Computed values

- amorphous HfO2 with 6.7 OH per nm², reaction O-H* + Hf(OiPr)4 → O-Hf(OiPr)3* + iPrOH (Hf(OiPr)4 = tetraisopropoxohafnium) at a full inhibitor layer of (dimethylamino)trimethylsilane (bound by SiMe3(NMe2) + H* → SiC3H9* + C2H7N; 2.5 per nm²), less one molecule per cell,, 1.19 nm² cell, gas at 10 Pa: transition-state theory on rev-vdW-DF2//r2SCAN+rVV10 (remark: not checked against measurements; one patch of a glass that a learned potential made; with estimated vibrations) log10 of the rate constant of the reaction from the adsorbed state in s⁻¹ (250 °C) 6.9
- bare Cu(110), reaction HfCl4 → HfCl3* + Cl* at a full inhibitor layer of butanethiol (bound by BuSH → C4H9S* + ½ H2; 5.6 per nm²), less one molecule per cell,, 1.08 nm² cell, gas at 10 Pa: transition-state theory on rev-vdW-DF2//r2SCAN+rVV10 (remark: not checked against measurements; from a constrained structure, not a true saddle; the inhibitors move aside, over an unknown barrier; the top may be a constrained point on the way into the layer; with estimated vibrations) log10 of the rate constant of the reaction from the adsorbed state in s⁻¹ (250 °C) -0.5